Calculated properties

GGA-PBE run on ScIn2Al3S3Te6, ultrathin sheet (remark: doubtful: the cell and its end members may not have kept one structure) finished: mixing enthalpy ΔH_mix with respect to InAlSTe2 and ScAlSTe2 in the same 2D structure = 9.677 meV atom⁻¹